First-principles data

MoW3S2Te6 in #25, substitutional antimony impurity at the tungsten site (site 3 of 3), 1 in 6
functional: r²SCAN+rVV10
lattice parameter a: 3.472 Å
unit cell dimension b: 14.22 Å
c-axis length: 6.007 Å
⟨dNN⟩ (dopant site, 6-fold coordination): 2.958 Å
volume change per atom: 3.521 %

VCu2Se2S2 in #35
functional: r²SCAN
mean density of states in a window of roughly ±0.4 eV centred on EF: 0.637 states/eV per atom

ScBaB2O6 in #148
functional: optB88-vdW
mean density of states in a window of roughly ±0.4 eV centred on EF: 0.470 states/eV per atom

RuLa2Ca2 in #123, neutral calcium vacancy (12-fold site), 30-atom cell, from the pure elements
functional: r²SCAN+SOC
remark: doubtful: it includes the strain energy of another functional's geometry
energy of formation: 0.87 eV

GeSi8C in Imm2, P substituting for Si (site 5 of 8), 1 in 40
functional: HSE
mean density of states in a window of roughly ±0.4 eV centred on EF: 0.106 states/eV per atom

ordered InAs0.5Sb0.5 in #122
functional: CAM-B3LYP
V/N: 31.3 Å3/atom

(001) Co4SrGe6 surface in #121, 12.8 Å film
functional: SG4
mean density of states in a window of roughly ±0.2 eV centred on EF: 0.529 states/eV per atom

Ni12Pt2FeMn in #123, substitutional zinc impurity at the nickel site (next to 2 Mn, 8 Ni and 2 Pt), 1 in 24
functional: r²SCAN
mean density of states in a window of roughly ±0.4 eV centred on EF: 0.889 states/eV per atom
spin polarization P close to the Fermi level: -63.53 %
net spin magnetisation per cell: 31.88 μB
largest local magnetic moment (spin contribution): 3.717 μB

Zn3Ag4 in #139, neutral zinc vacancy (next to 8 Ag and 4 Zn), 35-atom cell
functional: r²SCAN
mean density of states in a window of roughly ±0.4 eV centred on EF: 0.262 states/eV per atom

Au2Ag8In in C2/m, (110) surface, 7.9 Å film
functional: GGA-PBEsol
vacuum work function: 4.36 eV

AlCo2Ta2 in #127
functional: AM05
remark: doubtful: it includes the strain energy of another functional's geometry
formation enthalpy: -0.31 eV atom⁻¹

InHg2CsSe4 in #23
functional: HSE12
calculated band gap Eg: 2.77 eV

ScZrCoSi2 in C2/m, (010) surface, 7.7 Å film
functional: r²SCAN
E_surf: 2.39 J/m²

Hg2CdSnSe4 in #121
functional: WC
average electron effective mass: 0.24 m_0

Sn3O4 in #14, substitutional arsenic impurity at the oxygen site (site 1 of 2), 1 in 16
functional: optB88-vdW
remark: doubtful: it includes the strain energy of another functional's geometry
substitution energy: 4.92 eV

NiLa2 in #12
functional: r²SCAN
mean density of states in a window of roughly ±0.4 eV centred on EF: 1.119 states/eV per atom

MgLaPdSi2 in I-4m2, Sn substituting for Si, 1 in 10
functional: r²SCAN+SOC
remark: doubtful: it includes the strain energy of another functional's geometry
substitution energy: 0.38 eV

Zn5CdTe6 in #156, neutral tellurium vacancy (site 5 of 6), 36-atom cell, from the pure elements
functional: r²SCAN
energy of formation: 3.36 eV

RhIrLaSb2 in #129, neutral antimony vacancy (5-fold site), 30-atom cell, from the pure elements
functional: HSE
remark: doubtful: it includes the strain energy of another functional's geometry
energy of formation: 4.69 eV

Nb2In in I4/mmm
functional: r²SCAN+rVV10
mean density of states in a window of roughly ±0.4 eV centred on EF: 0.809 states/eV per atom

CuAgCs2Br6 in #139
functional: r²SCAN+SOC
V/N: 32.1 Å3/atom

FeSi-type RuGe, substitutional iridium impurity at the ruthenium site, 1 in 16
functional: HSE
remark: doubtful: it includes the strain energy of another functional's geometry
substitution energy: 0.51 eV

Sc4GeC2Bi in P-6m2, neutral Ge vacancy, 32-atom cell, from the pure elements
functional: GGA-PBEsol
energy of formation: 1.64 eV

Ga2InMg5 in #21
functional: GGA-PBEsol
mean density of states in a window of roughly ±0.4 eV centred on EF: 0.404 states/eV per atom
excess enthalpy over a mechanical mixture of I4/mmm In3Ga and I4/mmm Mg3Ga: -28.77 meV atom⁻¹

CaH4SeO6 in #15, neutral oxygen vacancy (next to 2 H), 24-atom cell, from the pure elements
functional: GAM
energy of formation: 3.27 eV

(11-20) InBP2 surface in #160, 9.1 Å film
functional: HSE
remark: doubtful: this k-mesh is coarse for a metal
electron affinity (EA): 4.09 eV

RhLi2K2O4 in #12, substitutional sodium impurity at the lithium site, 25% Na
functional: GGA-PBEsol
calculated largest gap near EF: 0.895 eV
calculated ε(lowest unoccupied) − ε(highest occupied): 0.000 eV

SnZnCa in #216, substitutional cadmium impurity at the tin site, 1 in 8
functional: HSE
mean density of states in a window of roughly ±0.4 eV centred on EF: 0.193 states/eV per atom

Ti5Ge2Sb in I4/mcm
functional: HSE
mean density of states in a window of roughly ±0.4 eV centred on EF: 0.695 states/eV per atom

Nb2RhCo in P4/mmm
functional: r²SCAN
V/N: 14.7 Å3/atom

SnZr4Se10, neutral selenium vacancy (site 1 of 5) in a sheet, 30-atom cell, from the pure elements
functional: r²SCAN+SOC
remark: doubtful: it includes the strain energy of another functional's geometry
energy of formation: 2.77 eV

HfNb5C4 in C2/m, (100) surface, 6.6 Å film
functional: r²SCAN
remark: doubtful
mean density of states in a window of roughly ±0.2 eV centred on EF: 0.866 states/eV per atom